Calculated properties

Si:Cd (Fd-3m, 3.12 at.% substitutional, N_Cd = 1.5×10²¹ cm⁻³), periodically repeated neutral dopants, lattice constants fixed at the undoped r2SCAN values, no SOC / HSE06 on r2SCAN geometries (remark: not checked against measurements; its carriers are neither clearly free nor bound; the valence band edge is ill-defined) / computed centroid of the lowest minority-spin in-gap impurity band above the VBM: 0.14 eV / computed bottom of the lowest minority-spin dopant-induced band in the gap, with respect to the VBM: -0.17 eV / computed upper edge of the lowest minority-spin in-gap impurity band above the VBM: 0.92 eV / fractional occupancy of the lowest in-gap impurity band in the minority spin channel: 75 % / PDOS weight on Cd of the lowest minority-spin in-gap impurity state: 20 % / lowest minority-spin in-gap IB weight on Cd's neighbors: 36 %
Zn2SnO4 (P4122) with Ta on 6.25% of the Zn sites (1.5×10²¹ cm⁻³), periodic array of neutral dopants, site beside 6 O, at the undoped r2SCAN lattice, site symmetry 1, no spin-orbit coupling / HSE06 on r2SCAN geometries (remark: not checked against measurements) / computed centroid of the lowest minority-spin in-gap impurity band above the VBM: 0.12 eV / computed bottom of the lowest minority-spin dopant-induced band in the gap, with respect to the VBM: 0.03 eV / computed upper edge of the lowest minority-spin in-gap impurity band above the VBM: 0.23 eV / fractional occupancy of the lowest in-gap impurity band in the minority spin channel: 100 % / PDOS weight on Ta of the lowest minority-spin in-gap impurity state: 1 % / lowest minority-spin in-gap IB weight on Ta's neighbors: 11 %
As-doped HfS2 (P3̅m1), 5.56% As_S, 1.7×10²¹ cm⁻³, bulk layered host at its undoped r2SCAN+rVV10 lattice constants, regularly spaced neutral dopants, without spin-orbit effects / LAK on r2SCAN+rVV10 geometries (remark: not checked against measurements; its carriers are neither clearly free nor bound; the valence band edge is ill-defined) / computed centroid of the lowest minority-spin in-gap impurity band above the VBM: 0.07 eV / computed bottom of the lowest minority-spin dopant-induced band in the gap, with respect to the VBM: -0.13 eV / computed upper edge of the lowest minority-spin in-gap impurity band above the VBM: 0.39 eV / fractional occupancy of the lowest in-gap impurity band in the minority spin channel: 96 % / PDOS weight on As of the lowest minority-spin in-gap impurity state: 31 % / lowest minority-spin in-gap IB weight on As's neighbors: 21 %